{"formula": "GaN (gallium nitride)", "case": "cadmium–iron defect pair (Cd(Ga)–Fe(Ga)), charge 0, spin 2, about C1 symmetry, nucleus: Ga with 4 N at 1.93 to 1.97 Å, 3.19 Å from the atom with the most spin", "xc": "r²SCAN on HSE06 geometries", "remark": "the isotropic part lacks core polarization; in a test radical the isotropic part was over 25% off the all-electron value", "isotropic hf interaction constant a of ⁶⁹Ga [MHz]": 14.0, "b(⁶⁹Ga) (axial hf term, A∥ = a + 2b) [MHz]": 1.43}
{"formula": "β-Ga2O3", "sg": "C2/m, #12", "case": "zinc–zinc defect pair (Zn(Ga)–Zn(Ga)), charge -1, spin 1/2, on the Ga site with 4 O at a mean 1.84 Å and the Ga site with 4 O at a mean 1.84 Å, about Cs symmetry, nucleus: Ga with 6 O at 1.89 to 2.11 Å, 3.54 Å from the atom with the most spin", "xc": "PBEsol on HSE06 geometries", "remark": "the isotropic part lacks core polarization", "isotropic hf interaction constant a of ⁶⁹Ga [MHz]": -7.13, "b(⁶⁹Ga) (axial hf term, A∥ = a + 2b) [MHz]": 0.46}